Calculated properties

[PET-OMat-S (machine-learned potential)] Ta4BC in P4/mbm: bulk modulus = 262 GPa
[MACE-MPA-0 (machine-learned potential)] ZnGaFe in Pmmm, No. 47: bulk modulus = 107 GPa
[SevenNet-l3i5+D3(BJ) (machine-learned potential)] C16H22Br6F2Sb2Sn in P-1, No. 2: bulk modulus = 11 GPa
[MACE-MPA-0 (machine-learned potential)] MoTiSi2C4 in P3m1, No. 156: bulk modulus = 174 GPa
[PBEsol] Pt6Sr2Si in C2/m, No. 12: bulk modulus = 151 GPa
[MACE-MPA-0 (machine-learned potential)] Mn13CoIr2 in P4/mmm: bulk modulus = 134 GPa
[PET-OMat-S (machine-learned potential)] AlNi5As in P4/mmm, No. 123: bulk modulus = 172 GPa
[SevenNet-0 (machine-learned potential)] Sc2NaSbO6 in R3, No. 146, in the unit cell of NaSc2BiO6: bulk modulus = 96 GPa
[EAM (force field)] PtPd6Ag in P4/mmm: bulk modulus = 185 GPa
[PET-OMat-S (machine-learned potential)] Ga3In2AsSb4 in R3m, No. 160: bulk modulus = 42 GPa
[PBEsol] GaVMoC in P-3m1, No. 164: bulk modulus = 195 GPa
[r2SCAN] In3Ti5 in Cmmm, No. 65, in the unit cell of Ti5Mg3: bulk modulus = 110 GPa